1. Cr3Pt13 (Amm2, no. 38): HSE (remark: not the ground state) mean density of states in a window of roughly ±0.4 eV centred on EF 0.646 states/eV per atom, spin polarization P close to the Fermi level 30.16 %, highest spin magnetic moment among all atomic sites 3.352 μ_B